{"compound": "α-Al2O3", "space_group": "R-3c", "system": "Fe on Al's site, charge -2, spin 3/2, about C3 symmetry, nucleus: Fe with 6 O at 2.02 to 2.29 Å, part of the defect and with the most spin", "method": "DD-PBE0 on HSE06 geometries", "net spin on the atom (in its Voronoi cell) [electrons]": 2.825}
{"compound": "neutral Cd atom interacting with a neutral Bi atom in vacuum", "system": "lowest electronic state found, relative to the separated-atom limit", "method": "scalar-relativistic MP2", "remark": "not checked against measurements; lacks spin-orbit coupling, which matters here", "interaction energy (1.2 Å apart) [eV]": 146.2, "interaction energy (1.3 Å apart) [eV]": 94.99, "interaction energy (1.4 Å apart) [eV]": 61.72, "interaction energy (1.5 Å apart) [eV]": 40.30, "interaction energy (1.6 Å apart) [eV]": 26.40, "interaction energy (1.8 Å apart) [eV]": 11.36}
{"compound": "PF3* on Rh(211)", "method": "optB88-vdW//rev-vdW-DF2", "remark": "the same calculation in rev-vdW-DF2 missed its lab check", "adsorption energy (negative if bound) [eV]": -1.85, "formation energy (against HF(g), PH3(g) and H2(g)) [eV]": -3.39}
{"compound": "diamond-cubic Ge", "space_group": "#227", "system": "substitutional Ru, charge state q = 0", "method": "r2SCAN", "distance from Ru to Ge (the 4 nearest Ge) [Å]": 2.37, "stretching force constant between Ru and Ge (the 4 nearest Ge) [eV/Å²]": 9.8}
{"compound": "amorphous In-Ga-Zn-O (In:Ga:Zn = 2:1:2)", "system": "In atom (bonded to 6 O; 3.87 Å from the defect) at interstitial H (charge -1; as H on metal; nearest metals Zn at 1.6 Å, In at 2.0 Å, Zn at 2.8 Å, Zn at 3.5 Å and Zn at 3.6 Å)", "method": "r2SCAN", "remark": "not checked against measurements; a learned potential made the glass; usually not the lowest form at this charge; without the cell's charged background, about 0.2 eV higher per unit of positive charge; with the core hole its sign may differ", "initial-state In 1s binding-energy shift (relative to its element's mean in the defect-free film) [eV]": -0.18, "initial-state In 1s binding-energy shift (relative to the same atom without the defect) [eV]": -0.06}
{"compound": "zinc blende Al0.67Sc0.33N with Ti on 4.17% of the cation sites and C on 4.17% of the anion sites", "system": "stress-free, one quasi-random Al30Sc16Ti2C2N46 cell", "method": "r²SCAN+rVV10", "mean Bader charge of Al [e]": 2.48, "mean Bader charge of Sc [e]": 1.87, "mean Bader charge of Ti [e]": 1.91, "mean Bader charge of N [e]": -2.24, "mean Bader charge of C [e]": -2.55}
{"compound": "an isolated pair of neutral F and La atoms", "system": "lowest electronic state found", "method": "scalar-relativistic r²SCAN", "remark": "the basis may hold a barely bound electron too tightly", "highest occupied orbital energy (0.35 Å apart) [eV]": -0.48}
{"compound": "gaseous Rh(EtCp)(C2H4)⁺", "system": "doublet, cation of: (ethylcyclopentadienyl)(ethylene)rhodium", "method": "ωB97X-D3(BJ)", "zero-point energy [eV]": 5.335}